{"formula": "HfNb4MoN6", "sg": "No. 146", "case": "substitutional phosphorus on the nitrogen site (site 1 of 2), 1 in every 24 substituted", "xc": "DFT-r2SCAN", "density of states within about 0.4 eV of the Fermi energy [states/eV per atom]": 0.204}
{"formula": "Hf6IrSb2", "sg": "No. 157", "case": "neutral iridium-on-hafnium antisite defect (14-fold site), 27 atoms/cell", "xc": "DFT (LDA)", "density of states within about 0.4 eV of the Fermi energy [states/eV per atom]": 0.685}
{"formula": "Pt5SSe8Te", "sg": "No. 156", "case": "neutral selenium-on-platinum antisite defect (site 1 of 5), 45 atoms/cell", "xc": "GFN1-xTB (tight binding)", "density of states within about 0.4 eV of the Fermi energy [states/eV per atom]": 0.290}
{"formula": "Pt3Se4Te2", "sg": "No. 146", "case": "substitutional antimony on the tellurium site (site 2 of 2), 1 in every 8 substituted", "xc": "HSE06+D3(BJ)", "density of states within about 0.4 eV of the Fermi energy [states/eV per atom]": 0.162}
{"formula": "β-cobalt aluminide", "xc": "DFT-r2SCAN", "density of states within about 0.4 eV of the Fermi energy [states/eV per atom]": 0.438}
{"formula": "VMo3Ga2C2", "sg": "No. 156", "case": "neutral vacancy on the carbon sublattice (next to 6 Mo), 32 atoms/cell", "xc": "HSE12s", "density of states within about 0.4 eV of the Fermi energy [states/eV per atom]": 0.408}
{"formula": "Ag2BiF8", "sg": "No. 12", "xc": "rev-vdW-DF2", "density of states within about 0.4 eV of the Fermi energy [states/eV per atom]": 0.381}
{"formula": "Y2GaSi2", "sg": "No. 127", "case": "substitutional copper on the gallium site, 1 in every 6 substituted", "xc": "DFT-HSE06", "density of states within about 0.4 eV of the Fermi energy [states/eV per atom]": 0.282}